{"compound": "SrIrF6", "space_group": "R-3", "method": "DFT-r2SCAN", "Ir 5d electron count per atom (filled states)": 6.4, "VBM-referenced center of mass of the occupied Ir 5d partial DOS [eV]": -3.28, "F 2p electron count per atom (filled states)": 5.6, "VBM-referenced center of mass of the occupied F 2p partial DOS [eV]": -4.56}
{"compound": "C30H22N2O2S4", "space_group": "P-1", "method": "r2SCAN+rVV10", "N 2p electron count per atom (filled states)": 2.8, "VBM-referenced center of mass of the occupied N 2p partial DOS [eV]": -6.31, "S 3p electron count per atom (filled states)": 4.0, "VBM-referenced center of mass of the occupied S 3p partial DOS [eV]": -3.28}
{"compound": "FePd12Ga3", "space_group": "P4/mmm", "method": "DFT-r2SCAN", "Ga 4p electron count per atom (filled states)": 2.0, "normalized first moment of the occupied Ga 4p projected density of states about E_F [eV]": -3.84}
{"compound": "Rb3Bi2NpSe6", "space_group": "C2/m", "method": "r2SCAN+rVV10", "Np 5f electron count per atom (filled states)": 4.2, "VBM-referenced center of mass of the occupied Np 5f partial DOS [eV]": -0.29, "Se 4p electron count per atom (filled states)": 4.8, "VBM-referenced center of mass of the occupied Se 4p partial DOS [eV]": -2.50}
{"compound": "LuPu2O6", "space_group": "Immm", "method": "r2SCAN+U", "Lu 5d electron count per atom (filled states)": 1.1, "normalized first moment of the occupied Lu 5d projected density of states about E_F [eV]": -3.72, "Lu 4f electron count per atom (filled states)": 14, "normalized first moment of the occupied Lu 4f projected density of states about E_F [eV]": -2.76, "Pu 6d electron count per atom (filled states)": 1.4, "normalized first moment of the occupied Pu 6d projected density of states about E_F [eV]": -4.23}
{"compound": "Rb2NaAcCl6", "space_group": "P21/c", "method": "r2SCAN+rVV10", "Rb 4p electron count per atom (filled states)": 6.0, "VBM-referenced center of mass of the occupied Rb 4p partial DOS [eV]": -8.09, "Ac 6d electron count per atom (filled states)": 1.6, "Ac 5f electron count per atom (filled states)": 0.5, "VBM-referenced center of mass of the occupied Ac 5f partial DOS [eV]": -0.61, "Cl 3p electron count per atom (filled states)": 5.6}
{"compound": "BiCu3Cr4O12", "space_group": "Im-3", "method": "r2SCAN+U", "Bi 6s electron count per atom (filled states)": 1.8, "normalized first moment of the occupied Bi 6s projected density of states about E_F [eV]": -8.74, "Bi 6p electron count per atom (filled states)": 1.2, "normalized first moment of the occupied Bi 6p projected density of states about E_F [eV]": -4.77, "Cu 3d electron count per atom (filled states)": 9.2, "normalized first moment of the occupied Cu 3d projected density of states about E_F [eV]": -3.51}
{"compound": "Ni5SiTe2", "space_group": "I4/mmm", "method": "r2SCAN+rVV10", "Te 5p electron count per atom (filled states)": 4.3, "normalized first moment of the occupied Te 5p projected density of states about E_F [eV]": -3.91}
{"compound": "V13Mn2", "space_group": "P-1", "method": "DFT-r2SCAN", "V 3d electron count per atom (filled states)": 4.0, "normalized first moment of the occupied V 3d projected density of states about E_F [eV]": -1.50, "Mn 3d electron count per atom (filled states)": 6.0, "normalized first moment of the occupied Mn 3d projected density of states about E_F [eV]": -1.80}
{"compound": "PbCdSnCl6", "space_group": "P42nm", "method": "r2SCAN+rVV10", "Pb 6s electron count per atom (filled states)": 2.0, "VBM-referenced center of mass of the occupied Pb 6s partial DOS [eV]": -6.43, "Pb 6p electron count per atom (filled states)": 1.2, "Cd 4d electron count per atom (filled states)": 10, "VBM-referenced center of mass of the occupied Cd 4d partial DOS [eV]": -7.65, "Sn 5s electron count per atom (filled states)": 2.0}
{"compound": "Ti6In2CO", "space_group": "Fm-3m", "method": "DFT-r2SCAN", "Ti 3d electron count per atom (filled states)": 2.9, "normalized first moment of the occupied Ti 3d projected density of states about E_F [eV]": -1.94, "In 5s electron count per atom (filled states)": 1.2, "normalized first moment of the occupied In 5s projected density of states about E_F [eV]": -6.79, "In 5p electron count per atom (filled states)": 2.7, "normalized first moment of the occupied In 5p projected density of states about E_F [eV]": -2.73}
{"compound": "K2YUS4", "space_group": "P2/m", "method": "r2SCAN+rVV10", "K 3p electron count per atom (filled states)": 6.0, "normalized first moment of the occupied K 3p projected density of states about E_F [eV]": -15.34, "Y 4d electron count per atom (filled states)": 1.7, "U 6d electron count per atom (filled states)": 2.1, "U 5f electron count per atom (filled states)": 3.1, "normalized first moment of the occupied U 5f projected density of states about E_F [eV]": -0.93}
{"compound": "FeOF", "space_group": "P41212", "method": "r2SCAN+U", "Fe 3d electron count per atom (filled states)": 5.6, "VBM-referenced center of mass of the occupied Fe 3d partial DOS [eV]": -5.54, "O 2p electron count per atom (filled states)": 5.2, "VBM-referenced center of mass of the occupied O 2p partial DOS [eV]": -2.35, "F 2p electron count per atom (filled states)": 5.7, "VBM-referenced center of mass of the occupied F 2p partial DOS [eV]": -4.30}
{"compound": "melilite-type Ca2MgGe2O7", "method": "DFT-r2SCAN", "Ge 4s electron count per atom (filled states)": 0.5, "VBM-referenced center of mass of the occupied Ge 4s partial DOS [eV]": -6.14, "Ge 4p electron count per atom (filled states)": 1.0, "VBM-referenced center of mass of the occupied Ge 4p partial DOS [eV]": -3.23, "O 2p electron count per atom (filled states)": 5.2, "VBM-referenced center of mass of the occupied O 2p partial DOS [eV]": -1.57}
{"compound": "Eu3In2P4", "space_group": "Pnnm", "method": "r2SCAN+rVV10", "Eu 5d electron count per atom (filled states)": 1.6, "Eu 4f electron count per atom (filled states)": 6.9, "normalized first moment of the occupied Eu 4f projected density of states about E_F [eV]": -0.42, "In 5s electron count per atom (filled states)": 0.9, "normalized first moment of the occupied In 5s projected density of states about E_F [eV]": -7.26, "In 5p electron count per atom (filled states)": 1.7}
{"compound": "Sr2Ga3Si", "space_group": "P-6m2", "method": "DFT-r2SCAN", "Ga 4s electron count per atom (filled states)": 1.1, "normalized first moment of the occupied Ga 4s projected density of states about E_F [eV]": -6.95, "Ga 4p electron count per atom (filled states)": 2.6, "normalized first moment of the occupied Ga 4p projected density of states about E_F [eV]": -2.56, "Si 3p electron count per atom (filled states)": 3.3, "normalized first moment of the occupied Si 3p projected density of states about E_F [eV]": -3.10}